When Ga10P8SbAs (Pm) is calculated with LDA (remark: doubtful: it includes the strain energy of another functional's geometry), the energy of mixing from Ga5P4As and Ga5P4Sb in the R3m structure is 1.076 meV/atom.